compound, symmetry, theory, result
La3BiSn4O14, R-3m, r²SCAN, electron density of states mass 0.56 m_e; effective density of conduction states at 300 K 1e+19 per cm³; distance to the next conduction band 1.21 eV; hole mass 2.9 m_e; hole density of states mass 11 m_e; effective density of valence states at 300 K 9.4e+20 per cm³
BaFeH2P3O11, P1, r2SCAN+U, electron density of states mass 22 m_e; effective density of conduction states at 300 K 2.6e+21 per cm³; distance to the next conduction band of its spin 0.01 eV; distance to the conduction bottom of the other spin 0.12 eV; hole mass 8.5 m_e; hole density of states mass 6.1 m_e
NiGa2O4, Cm, r2SCAN+U, electron density of states mass 0.29 m_e; effective density of conduction states at 300 K 3.8e+18 per cm³; distance to the next conduction band of its spin 0.63 eV; hole density of states mass 12 m_e; effective density of valence states at 300 K 1.1e+21 per cm³; distance to the next valence band of its spin 0.13 eV
Cs2Ag2ThSe4, C2/m, r2SCAN+rVV10, electron density of states mass 0.81 m_e; effective density of conduction states at 300 K 1.8e+19 per cm³; distance to the next conduction band 0.52 eV; hole mass 0.99 m_e; hole density of states mass 2.7 m_e; effective density of valence states at 300 K 1.1e+20 per cm³
K2NaPaTe4, P2/m, r2SCAN+rVV10, electron density of states mass 15 m_e; effective density of conduction states at 300 K 1.5e+21 per cm³; distance to the next conduction band 0.00 eV; hole mass 2.6 m_e; hole density of states mass 3.7 m_e; effective density of valence states at 300 K 1.8e+20 per cm³
Cs4CaSn3Cl12, Im-3m, r2SCAN+rVV10, electron density of states mass 1.4 m_e; effective density of conduction states at 300 K 4.3e+19 per cm³; distance to the next conduction band 0.00 eV; hole mass 0.26 m_e; hole density of states mass 0.25 m_e; effective density of valence states at 300 K 3.1e+18 per cm³
ZnAl2VO6, C2/c, r2SCAN+U, electron density of states mass 4.9 m_e; effective density of conduction states at 300 K 2.7e+20 per cm³; distance to the next conduction band of its spin 0.08 eV; distance to the conduction bottom of the other spin 0.77 eV; hole mass 5.6 m_e; hole density of states mass 6.1 m_e
Cs2TcF6, P-3m1, r²SCAN, electron density of states mass 30 m_e; effective density of conduction states at 300 K 4.2e+21 per cm³; distance to the next conduction band of its spin 0.00 eV; hole density of states mass 33 m_e; effective density of valence states at 300 K 4.8e+21 per cm³; distance to the next valence band of its spin 0.00 eV
Ac2(CN2)NI, Cmmm, r²SCAN, electron density of states mass 0.92 m_e; effective density of conduction states at 300 K 2.2e+19 per cm³; distance to the next conduction band 0.99 eV; hole mass 1.7 m_e; hole density of states mass 2.2 m_e; effective density of valence states at 300 K 8.1e+19 per cm³
AsPS3, Ima2, r2SCAN+rVV10, electron density of states mass 2.0 m_e; effective density of conduction states at 300 K 6.9e+19 per cm³; distance to the next conduction band 0.38 eV; hole mass 1.1 m_e; hole density of states mass 1.0 m_e; effective density of valence states at 300 K 2.7e+19 per cm³
stannite-type Cu2HgGeS4, -, r²SCAN, electron density of states mass 0.091 m_e; effective density of conduction states at 300 K 6.9e+17 per cm³; distance to the next conduction band 1.95 eV; hole mass 0.84 m_e; hole density of states mass 1.5 m_e; effective density of valence states at 300 K 4.4e+19 per cm³
TbNiNpO6, P-31c, r2SCAN+U, electron density of states mass 43 m_e; effective density of conduction states at 300 K 7.1e+21 per cm³; distance to the next conduction band of its spin 0.02 eV; hole mass 14 m_e; hole density of states mass 18 m_e; effective density of valence states at 300 K 1.9e+21 per cm³
RbLiMg2Cl6, C2/c, r2SCAN+rVV10, electron density of states mass 0.49 m_e; effective density of conduction states at 300 K 8.5e+18 per cm³; distance to the next conduction band 1.26 eV; hole mass 16 m_e; hole density of states mass 11 m_e; effective density of valence states at 300 K 9.1e+20 per cm³
CoP4O12, P-1, r2SCAN+U, electron density of states mass 8.8 m_e; effective density of conduction states at 300 K 6.5e+20 per cm³; distance to the next conduction band of its spin 0.02 eV; distance to the conduction bottom of the other spin 0.18 eV; hole mass 11 m_e; hole density of states mass 11 m_e
La2MgPdO6, R-3, r²SCAN, electron density of states mass 3.7 m_e; effective density of conduction states at 300 K 1.8e+20 per cm³; distance to the next conduction band 0.54 eV; hole mass 2.9 m_e; hole density of states mass 6.5 m_e; effective density of valence states at 300 K 4.1e+20 per cm³
AuAsOSe, P21, r²SCAN, electron density of states mass 3.7 m_e; effective density of conduction states at 300 K 1.8e+20 per cm³; distance to the next conduction band 0.00 eV; hole mass 1.8 m_e; hole density of states mass 2.9 m_e; effective density of valence states at 300 K 1.3e+20 per cm³